Simulation summary

When the Ga3Fe5 (111) surface in No. 65 is calculated with DFT-r2SCAN, the surface energy is 1.71 J/m2.